Task: estimate the PBE result for O2SeY2 (P-3m1) (cell parameters taken from La2O2Se).
Answer: computed electronic band gap 1.85 eV

Q: What does PBE give for a 2D sheet of ordered W0.5Mo0.5S2 (uniaxial strain of +1.5% parallel to the shortest primitive vector)?
A: The computed electronic band gap is 1.60 eV.

Q: What does r²SCAN give for CoSb6Te2 (P-62m) (cell parameters taken from CoAs6Te2) (remark: doubtful)?
A: The density of states at the Fermi level is 0.693 states/eV per atom.

Task: estimate the HSE06 result for rhombohedral Al4C3 (+1.5% (0001) biaxial strain).
Answer: computed direct band gap 2.870 eV

Q: What does PBE give for ordered CdS0.75Se0.25 (R3m) (+2% (0001) biaxial strain)?
A: The strain component in the direction normal to (0001) is -1.618 %.

Task: estimate the PBEsol result for FeIr3 (Pm-3m).
Answer: theoretical density 19.98 g/cm^3, mean distance to the closest neighbouring atom 2.649 angstrom, a 3.746 angstrom and average of the 12 shortest interatomic distances from the Fe site 2.649 angstrom
Measurements on it find a density of 19.3 g/cm³ (chengdeite, X-ray density) and a = 3.792 Å (chengdeite).

Task: estimate the PBEsol result for Ba3Sn2 (P43212) (under uniaxial strain of +1% in the [001] direction).
Answer: total energy per atom referenced to zero strain 0.494 meV atom⁻¹ and axial stress under uniaxial loading (tensile positive) 0.448 GPa

Task: estimate the PBEsol result for HgPb2S2Te (P3m1).
Answer: theoretical density 7.446 g/cm^3, mean distance to the closest neighbouring atom 2.733 angstrom, a 4.851 angstrom, c-axis length 8.828 angstrom and average of the 4 shortest interatomic distances from the Pb site 2.823 angstrom

Task: estimate the PBE result for β-N4Si3 (+2.4% (0001) biaxial strain).
Answer: computed direct band gap 4.447 eV
Experiment gives unstrained N4Si3 (c (cubic), Fd-3m) a band gap of 4.8 eV.

Q: What does CHGNet 0.3.0 (machine-learned potential) give for B1 NZr (remark: without LO-TO splitting)?
A: The highest-frequency Γ mode without LO–TO splitting is 248 cm-1.

Task: estimate the PET-OMat-S+D3(BJ) (machine-learned potential) result for ordered Ga1.5Al0.5O3 (Cm) (under uniaxial strain of -1% in the [010] direction).
Answer: mean atomic volume 10.3 Å³ per atom

Q: What does HSE06 give for O4PV (Cmmm) (remark: not the ground state; doubtful: the k-mesh, or the interpolation on it, may be too coarse)?
A: The total magnetic moment per atom is 0.21 μB per atom.

Task: estimate the PET-MAD-S 1.6 (machine-learned potential) result for rock-salt AgF (under uniaxial strain of -1.2% in the [001] direction).
Answer: min. optical phonon freq. at Γ (imag. as negative) 193.4 cm-1

Task: estimate the PBEsol result for ordered In0.5Ga0.25Al0.25N (Pm).
Answer: hole eff. mass (directional harmonic avg.) 0.289 mₑ

Q: What does PBEsol give for PbSe2Zn (R-3m)?
A: The N(E) within ~0.2 eV of EF is 0.057 states/eV per atom, the polycrystalline shear modulus in the Voigt-Reuss-Hill approximation is 23.55 GPa, the polycrystalline Young's modulus (Hill) is 63.19 GPa, the elastic stiffness coefficient c11 is 90.52 GPa, the elastic stiffness coefficient c12 is 53.87 GPa and the elastic stiffness coefficient c13 is 51.42 GPa.

Q: What does LDA give for ordered Sn0.375Si0.625 (C2/c) (under uniaxial strain of -2.4% in the [100] direction)?
A: The hole eff. mass (directional harmonic avg.) is 0.166 mₑ, the total energy per atom referenced to zero strain is 5.516 meV atom⁻¹ and the axial stress under uniaxial loading (tensile positive) is -3.107 GPa.